DFT results

Cuᵢ–Al(Si) in α-quartz silica (charge +1, C1 symmetry, local vibrational mode: the highest of 2, mostly of atoms other than the defect's Al, in a phonon gap) was studied in HSE06 at r²SCAN's lattice (remark: its lab check passed, but had no case like this), where its harm. freq. equals 980 cm-1.